First-principles data

Within PBEsol, the band of the O-H stretch of OH bonded to La (one mode per cell) at the reacting site before the step La-O-H* + HfCl4 → La-O-HfCl3* + HCl (earlier: LaCp3 binds at O-H and loses Cp as CpH, then H2O replaces the grafted group's Cp with OH, releasing CpH (twice)) on α-cristobalite SiO2(101) with 4.9 single silanols per nm² (1.6 nm² cell) (remark: such values missed their lab check in r2SCAN+rVV10; other bonds also changed, which the equation doesn't show) is found to have a harmonic frequency of 3762 cm-1.